Simulation summary

Q: What does PBEsol on HSE06 geometries give for an Au_Si-Sb_Si pair in silicon-I (charge -1, spin 1/2, about Cs symmetry, nucleus: Sb with 3 Si at 2.53 Å and 1 Au at 2.64 Å, part of the defect, 2.64 Å from the atom with the most spin) (remark: the isotropic part lacks core polarization; in a test radical the isotropic part was over 25% off the all-electron value)?
A: The isotropic part of the ¹²¹Sb hyperfine tensor is -61.3 MHz and the axial hyperfine parameter b of ¹²¹Sb (A∥ = A_iso + 2b) is -1.83 MHz.

Q: What does r2SCAN on HSE06 geometries give for the point defect Sb_Hf in HZO (space group No. 7) (polar orthorhombic phase, Hf and Zr in alternate (001) planes, charge 0, spin 1/2, about C1 symmetry, nucleus: Sb with 6 O at 2.02 to 2.33 Å, part of the defect and with the most spin) (remark: this charge is never the stable one; the isotropic part lacks core polarization; in a test radical the isotropic part was over 25% off the all-electron value)?
A: The isotropic part of the ¹²¹Sb hyperfine tensor is 15942 MHz and the axial hyperfine parameter b of ¹²¹Sb (A∥ = A_iso + 2b) is 83.0 MHz.